| formula | system | method | remark | result |
|---|---|---|---|---|
| As vacancy with added NH near the interface of Al2O3 on As-terminated In0.5Ga0.5As(001) | 1.1 Å into the In0.5Ga0.5As from interface 1, the upper As-terminated (001) face of In0.5Ga0.5As against Al2O3 | HISS | one site in one model; one charge is only metastable; includes a wider rearrangement of the stack; the same calculation in HSE06 missed its lab check | (+1/0) charge transition level above the VBM of In₀.₅Ga₀.₅As 1.53 eV; (+1/-1) charge transition level above the VBM of In₀.₅Ga₀.₅As 1.07 eV |
| P vacancy with added H near the interface of pseudomorphic In₀.₅Ga₀.₅As on InP(001) | 2.3 Å into the InP from interface 1 | TASK | one site in one model; the same calculation in HSE06 missed its lab check | (+2/0) charge transition level above the VBM of In₀.₅Ga₀.₅As 0.12 eV |
| an As vacancy near the interface of pseudomorphic In0.5Al0.5As on In0.5Ga0.5As(001) | 3.7 Å into the In0.5Ga0.5As from interface 1, at a site bonded to 2 Ga + 2 In | r²SCAN | one site in one model; one charge is only metastable; not converged with the cell's size; the same calculation in HSE06 missed its lab check | (+1/-1) charge transition level above the VBM of In₀.₅Ga₀.₅As 0.50 eV; (0/-1) charge transition level above the VBM of In₀.₅Ga₀.₅As 0.48 eV; (-1/-2) charge transition level above the VBM of In₀.₅Ga₀.₅As 0.88 eV |